First-principles data

Compound & Symmetry & Case & Method & Result \\
\hline
LiMoO2 & P-1, no. 2 & - & AMSET without the carriers' screening of phonons (r²SCAN's bands fitted to HSE06's, with spin-orbit coupling) & Fröhlich scattering fraction for electrons in the impurity-free crystal at 900 K 96 %; AMSET n-type PF_best/PF_worst at 900 K and the optimal doping for the best axis 108.9; maximum n-type power factor along the best axis at 900 K (AMSET) 30.2 μW/(cm K²); AMSET n-type conductivity at 900 K for n = 10¹⁹ cm⁻³ 4 S/cm; μ_e (n = 10¹⁹ cm⁻³, 900 K, AMSET) 3 cm² V⁻¹ s⁻¹ \\
KBaBiUO7 & P21/m & - & AMSET without the carriers' screening of phonons (r²SCAN's bands fitted to HSE06's, with spin-orbit coupling) & Fröhlich scattering fraction for electrons in the impurity-free crystal at 900 K 100 %; AMSET n-type PF_best/PF_worst at 900 K and the optimal doping for the best axis 3.0; maximum n-type power factor along the best axis at 900 K (AMSET) 0.9 μW/(cm K²); AMSET n-type conductivity at 900 K for n = 10¹⁹ cm⁻³ 1 S/cm; μ_e (n = 10¹⁹ cm⁻³, 900 K, AMSET) 1 cm² V⁻¹ s⁻¹ \\
Ag2InAlTe4 & I-4, no. 82 & temperature: 900, bands: hse06, carriers: electrons, doping: 19 & AMSET without the carriers' screening of phonons (r²SCAN's bands fitted to HSE06's, with spin-orbit coupling) & Fröhlich scattering fraction for electrons in the impurity-free crystal at 900 K 90 %; polar optical phonon scattering rate of electrons in the pure crystal at 900 K 66.4 per ps; Seebeck coefficient calculated with AMSET at 900 K and an electron concentration of 10¹⁹ cm⁻³ -197 μV/K \\
ordered Sn0.5Ge0.5Te & Cm, no. 8 & temperature: 900, bands: hse06, carriers: electrons, doping: 19 & AMSET without the carriers' screening of phonons (r²SCAN's bands fitted to HSE06's, with spin-orbit coupling) & Fröhlich scattering fraction for electrons in the impurity-free crystal at 900 K 70 %; polar optical phonon scattering rate of electrons in the pure crystal at 900 K 57.3 per ps; AMSET n-type conductivity at 900 K for n = 10¹⁹ cm⁻³ 165 S/cm; Seebeck coefficient calculated with AMSET at 900 K and an electron concentration of 10¹⁹ cm⁻³ -346 μV/K \\
beta-silver gallate & - & - & AMSET without the carriers' screening of phonons (r²SCAN's bands fitted to HSE06's, with spin-orbit coupling) & Fröhlich scattering fraction for electrons in the impurity-free crystal at 900 K 97 %; AMSET n-type PF_best/PF_worst at 900 K and the optimal doping for the best axis 1.2; maximum n-type power factor along the best axis at 900 K (AMSET) 3.4 μW/(cm K²); AMSET n-type conductivity at 900 K for n = 10¹⁹ cm⁻³ 26 S/cm; μ_e (n = 10¹⁹ cm⁻³, 900 K, AMSET) 16 cm² V⁻¹ s⁻¹ \\
ordered SnTe0.75Se0.25 & Pm, no. 6 & temperature: 900, bands: hse06, carriers: electrons, doping: 19 & AMSET without the carriers' screening of phonons (r²SCAN's bands fitted to HSE06's, with spin-orbit coupling) & Fröhlich scattering fraction for electrons in the impurity-free crystal at 900 K 70 %; polar optical phonon scattering rate of electrons in the pure crystal at 900 K 84.8 per ps; Seebeck coefficient calculated with AMSET at 900 K and an electron concentration of 10¹⁹ cm⁻³ -366 μV/K \\
Mg2CdO3 & P-3m1, no. 164 & - & AMSET without the carriers' screening of phonons (r²SCAN's bands fitted to HSE06's, with spin-orbit coupling) & Fröhlich scattering fraction for electrons in the impurity-free crystal at 900 K 99 %; AMSET n-type PF_best/PF_worst at 900 K and the optimal doping for the best axis 1.0; maximum n-type power factor along the best axis at 900 K (AMSET) 2.1 μW/(cm K²); AMSET n-type conductivity at 900 K for n = 10¹⁹ cm⁻³ 18 S/cm; μ_e (n = 10¹⁹ cm⁻³, 900 K, AMSET) 11 cm² V⁻¹ s⁻¹ \\